DFT results

half-Heusler MnPdSb (F-43m) / r²SCAN / bulk modulus 103 GPa
CaSbI (Fmmm) / PET-MAD-S 1.6 (machine-learned potential) / formation energy from the elements -1.02 eV per atom
ReVPb2O6 (C2/m) / r²SCAN / largest on-site spin moment 2.140 μ_B
HfSiGeO6 (P2) / PBE / mean bond length between the Hf site and its 4 nearest neighbours 1.939 Å
ZnMgSe2 (R-3m), -2% [0001] uniaxial strain / PBEsol / mean atomic volume 19.5 Å3/atom
TaInS2Se2 (Pm) / PBE0 / calculated minimum vertical band gap 1.442 eV
Ag2SrO2 (I4_1/amd) / r²SCAN / unit cell dimension a 5.613 Å / cell length c 10.59 Å / crystallographic density D_x 6.677 g/cm^3 / average nearest-neighbor distance ⟨d_NN⟩ 2.157 Å
InGa3AlP5 (R3m), +1.5% biaxial strain in the (0001) plane / r²SCAN / electron effective mass 0.19 m_0